Pd3Fe2Mn in Pmmm, at the lattice parameters of MnFe2Ni3 | DFT-PBE | total magnetic moment per atom 1.2 μ_B/atom
Co4N in Pm-3m | HSEsol | total magnetic moment per atom 1.4 μ_B/atom
AlNi2Ru in Fm-3m, at the lattice parameters of MnNi2Al | WC | total magnetic moment per atom 0.2 μ_B/atom
Co2Sr in Fd-3m | DFT (LDA) | total magnetic moment per atom 0.7 μ_B/atom